tetragonal YNi₂Ge₂ (100) (I4/mmm, No. 139), t_film = 8.1 Å
functional: MACE-MPA-0 (machine-learned potential)
surface energy: 1.36 J/m2

MgPbS2 (Pmmn), (010) surface, 8.5 Å film
functional: PET-OMAD-S (machine-learned potential)
surface energy: 0.27 J/m2

rhombohedral InSe (R3m, No. 160), sheet, layer count 2
functional: PBE+D3(BJ)
mean electron effective mass: 0.15 m_e

monoclinic Zr₂TiPtSi₄ (Pm, No. 6)
functional: GGA-PBE
remark: doubtful: the average over energy may be far from the value at the Fermi level itself, and can even change the other way
density of states within about 0.4 eV of the Fermi level: 0.529 states/eV per atom

orthorhombic In₂SeS (Pmn2₁, No. 31)
functional: GGA-PBE
remark: without LO-TO splitting
highest zone-center phonon frequency: 298 cm-1

orthorhombic TiPtSi₂ (Pmc2₁, No. 26)
functional: GGA-PBE
density of states within about 0.2 eV of the Fermi level: 0.599 states/eV per atom

Ru, (10-10) film, thickness ≈ 9 Å, Co substituted for the outermost Ru
functional: GGA-PBE
remark: doubtful
work function: 4.87 eV

Ni2CuSn (Amm2), Ge substituting for Sn (site 1 of 2), 1 in 8
functional: GGA-PBE
lattice constant a: 4.280 Å
lattice constant b: 5.328 Å
lattice constant c: 9.313 Å
mean distance from the doped site to its 12 nearest neighbours: 2.610 Å
change in volume per atom: -1.395 %

wurtzite MgTe (112̄0), t_film = 11.5 Å
functional: HSE06@PBE
ionization energy: 6.32 eV

trigonal PtPd₂ (P3̄m1, No. 164), substitutional Ru on the Pd site (Ru_Pd) (next to 12 Pd), 1 out of 16
functional: r²SCAN+rVV10
remark: doubtful
density of states within about 0.4 eV of the Fermi level: 1.480 states/eV per atom

rhombohedral CdP₂SnS₆ (R3̄, No. 148), sheet, layer count 2
functional: HSE06@PBE
computed band gap: 2.30 eV

hexagonal Ca₂Sc₂CP₂ (P6̄m2, No. 187), substitutional Ge on the P site (Ge_P), 25% Ge doping
functional: SCAN
density of states within about 0.4 eV of the Fermi level: 0.205 states/eV per atom

hexagonal ZrWC₂ (112̄0) (P6̄m2, No. 187), t_film = 4.6 Å
functional: GGA-PBEsol
work function: 3.66 eV

orthorhombic YSc₂AlN₄ (Pmmm, No. 47), substitutional O on the N site (O_N) (next to 2 Al and 4 Sc), 1 out of 16
functional: GGA-PBE
remark: doubtful: it includes the strain energy of another functional's geometry
substitution energy: -3.09 eV

NiSi₂, (111) film, slab thickness of about 9 Å
functional: GGA-PBEsol
work function: 4.55 eV

monoclinic PbSiGe₂ (Cm, No. 8)
functional: PET-OMAD-S (machine-learned potential)
elastic Debye temperature: 232.8 K

hexagonal Hg₃AsSe₃SI (P6₃mc, No. 186), sheet, layer count 3
functional: r²SCAN+D3(BJ)
hole mass (harmonic mean over directions): 0.519 m_e

trigonal Ga₂AlAs₃ (112̄0) (P3m1, No. 156), t_film = 4.0 Å
functional: DFT-LDA
remark: doubtful: it includes the strain energy of another functional's geometry
surface energy: 0.69 J/m2

Sb₄S₃Te₃, substitutional Bi on the Te site (Bi_Te) (site 1 of 3) in a sheet, 1 out of 6
functional: RPBE
remark: doubtful
work function: 5.48 eV

SC16 GaAs (110) (Pa3̄, No. 205), t_film = 7.3 Å
functional: r²SCAN
remark: doubtful: the cells may differ in a second way, such as a distortion that only some of them made, so their differences needn't come from the stated change
ionization energy: 5.04 eV
expt.: GaAs (F-43m): ionisation energy 5.49 eV ((110) face, photothreshold)

hexagonal NbMo₃Se₈ (P6̄m2, No. 187), substitutional Sc on the Nb site (Sc_Nb), 1 out of 4
functional: PBE+D3(BJ)
lattice constant a: 3.325 Å
lattice constant c: 25.36 Å
mean distance from the doped site to its 6 nearest neighbours: 2.619 Å
change in volume per atom: 0.874 %

CoCuAl3 (P3m1)
functional: DFT-LDA
bulk modulus: 140 GPa

monoclinic Mg₂SSe (C2/m, No. 12), neutral Se-site vacancy (V_Se), -2.4% biaxial strain in the (112̄0) plane (cubic {110}), 72-atom supercell
functional: HSE06@PBE
computed widest gap near the Fermi level: 1.643 eV
computed gap between filled and empty levels: 1.643 eV

orthorhombic TiRu₂IrO₈ (Cmm2, No. 35), neutral O-site vacancy (V_O) (site 3 of 4), supercell size: 24 atoms, reference: pure elements
functional: DFT-LDA
formation energy: 4.28 eV

monoclinic Sn₂ZnO₃ (P2₁/m, No. 11), sheet, layer count 2
functional: PBE+D3(BJ)
cleavage energy: 0.37 J/m2

B₈C₄Te₃Se, sheet
functional: GGA-PBEsol
remark: doubtful: the cell and its end members may not have kept one structure
energy of mixing from B2CTe and B2CSe as such sheets: 8.933 meV/atom

trigonal Ga₃AlN₂P₂ (P3m1, No. 156), neutral Ga-site vacancy (V_Ga) (site 1 of 3), supercell size: 32 atoms, reference: pure elements
functional: GGA-PBEsol
formation energy: 1.63 eV

CoS2 (Pa-3), neutral N interstitial, 24-atom cell, Co-rich
functional: PET-OMat-S (machine-learned potential)
formation energy: 3.15 eV

rhombohedral SnBiSbTe₄ (R3m, No. 160), sheet, layer count 1
functional: HSE
remark: doubtful
ionization energy: 5.13 eV

orthorhombic In₄GaP₅ (Imm2, No. 44)
functional: GGA-PBEsol
formation energy: -0.23 eV/atom

Ge3Si (P3m1), (11-20) surface, 11.9 Å film, hydrogen-capped
functional: DFT-LDA
electron affinity: 3.23 eV

GeSiN2O (P21)
functional: HSEsol
computed smallest direct gap: 5.376 eV